Computed values

monoclinic Sb2SeTe2 [C2/m] was studied in PET-OMAD-S+D3(BJ) (machine-learned potential), where its lowest optical phonon frequency at Γ (imaginary shown as negative) equals 41.41 cm⁻¹.

Within LDA, RbCaF3 [P4/mbm] is found to have a lowest optical phonon frequency at Γ (imaginary shown as negative) of 49.92 cm⁻¹.

Within PBEsol, tetragonal RuBaP [P4/nmm] is found to have a lowest optical phonon frequency at Γ (imaginary shown as negative) of 62.31 cm⁻¹.

Within EAM (force field), rhombohedral Ni3PtFe4 [R3m] is found to have a lowest optical phonon frequency at Γ (imaginary shown as negative) of 36.16 cm⁻¹.

Within PBEsol, orthorhombic ZnCs2Si [Cmcm] is found to have a lowest optical phonon frequency at Γ (imaginary shown as negative) of 33.60 cm⁻¹.

tetragonal MoW5Ta4 [P4/mmm] was studied in PET-MAD-S 1.6 (machine-learned potential), where its lowest optical phonon frequency at Γ (imaginary shown as negative) equals 42.15 cm⁻¹.

orthorhombic PdY2Ge [Amm2] was studied in PBEsol, where its lowest optical phonon frequency at Γ (imaginary shown as negative) equals 92.32 cm⁻¹.

hexagonal GaAgSc [P63/mmc] was studied in PET-MAD-S 1.6 (machine-learned potential), where its lowest optical phonon frequency at Γ (imaginary shown as negative) equals -42.33 cm⁻¹.